Simulation summary

[r2SCAN on HSE06 geometries] B1 MgO, Au on the Mg site (Au_Mg), charge +2, spin 1/2, about D4h symmetry, nucleus: Mg with 6 O at 2.04 to 2.11 Å, 4.29 Å from the atom with the most spin, mean of 2 alike: CQ(²⁵Mg) = -0.83 MHz, site spin magnetisation (Voronoi-cell integration) = 0.011 electrons